trigonal TiNa2TeO6 [P-31c]
functional: r2SCAN meta-GGA
E_f: -2.11 eV/atom

gallium-doped germanium grown at 900 °C with a dopant concentration of 10^20.4 cm⁻³
functional: r2SCAN
remark: an upper limit
decimal logarithm of the compensation charge density in cm⁻³: 12

tetragonal PtLaSi3 [I4mm]
functional: r2SCAN meta-GGA
ρ: 7.55 g cm⁻³
energy above the convex hull of competing phases: -1 meV atom⁻¹
cohesive energy: 5.61 eV/atom
density of states at the Fermi level: 0.25 per eV per atom

orthorhombic SnSr [Cmcm], (111) surface
functional: r2SCAN meta-GGA
E_vac − EF: 3.38 eV